First-principles data

- ordered Ti0.5Zr0.5O2 in Pmn2_1, No. 31: PBEsol atomic volume 12 Å3/atom